Computed values

| Crystal | Symmetry | Case | Method | Result |
|---|---|---|---|---|
| monoclinic TiCl3 | C2/c, No. 15 | at 300 K | r²SCAN+U+rVV10 | frequency below which heat is carried (50%) 53 cm-1; frequency below which heat is carried (90%) 134 cm-1 |
| hexagonal CuAuAl2O4 | P-6m2, No. 187 | - | r²SCAN | elastic constant (C11) 326 GPa; elastic constant (C12) 94.7 GPa; elastic constant (C13) 96.8 GPa; elastic constant (C33) 547 GPa; elastic constant (C44) 37.7 GPa |
| monoclinic Li2CrVO4 | C2/m, No. 12 | at 600 K | r²SCAN+U | frequency below which heat is carried in 100 nm grains (50%) 151 cm-1; frequency below which heat is carried in 100 nm grains (90%) 461 cm-1 |
| PrBi2O4I | P4/mmm | electrons | HSE06 | Seebeck coefficient at 600 K (doping 1e+18 per cm³) -413 μV/K; Seebeck coefficient at 600 K (doping 1e+19 per cm³) -222 μV/K; Seebeck coefficient at 600 K (doping 1e+20 per cm³) -78 μV/K |